| crystal | space group | system | theory | cleavage energy [J/m2] |
|---|---|---|---|---|
| MoSSe | No. 8 | two-dimensional crystal, 2 monolayers | r²SCAN+D3(BJ) | 0.45 |